Simulation summary

r2SCAN+rVV10 run on initially bare α-Al2O3(0001), after replacing 7.3 O per nm² by 2 Cl each, 1.37 nm² cell (remark: a rebuilt layer, which a real surface needn't reach) finished: mean net atomic charge (Bader) before modification, surface Al that gains 1 added Cl neighbours = 2.60 e, mean Bader charge of surface Al bonded to 1 added Cl, after modification = 2.58 e, dbb(Al–O), mean over intact back bonds, before modification, surface Al bonded to 1 added Cl = 1.901 angstrom, average length of the unbroken Al–O back bonds after surface modification, for surface Al atoms with 1 added Cl attached = 1.875 angstrom
r2SCAN+rVV10 run on Si(111), each top Si atom capped by one H, after adsorption of 0.9 HCl nm⁻², 1.15 nm^2 surface supercell (remark: a rebuilt layer, which a real surface needn't reach) finished: mean net atomic charge (Bader) before modification, surface Si that gains 1 added Cl neighbours = 0.67 e, mean Bader charge of surface Si bonded to 1 added Cl, after modification = 0.56 e, initial mean bond distance to back-bonded Si neighbors, intact bonds, for surface Si that takes up 1 added Cl = 2.346 angstrom, final mean length of surviving Si–Si back bonds at surface Si coordinated by 1 added Cl = 2.343 angstrom